First-principles data

Calculations on H interstitial near the amorphous Al$_{2}$O$_{3}$/amorphous In$_{3}$GaZn$_{2}$O$_{8}$ interface (site in a-Al$_{2}$O$_{3}$ at 0.2 Å from interface no. 2, bound to 1 O in the +1 state and to 1 Ga in the -1 state, Fermi energy at the a-In$_{3}$GaZn$_{2}$O$_{8}$ valence band edge, vs. H$_{2}$ molecules) with r2SCAN (remark: one site in one model; not checked against measurements) yield a formation energy of the defect with charge q = +1 of -1.99 eV and a formation energy of the defect with charge q = -1 of 2.94 eV. Calculations on SiBr$_{2}$N(CH$_{3}$)$_{2}$* on ScSi(010) (Sc/Si termination, cell with c < a < b) with optB88-vdW//rev-vdW-DF2 (remark: the same calculation in rev-vdW-DF2 missed its lab check; some starts fell apart, so it may be short-lived) yield a formation energy relative to CH$_{4}$(g), NH$_{3}$(g), SiH$_{4}$(g), HBr(g) and H$_{2}$(g) of -2.60 eV.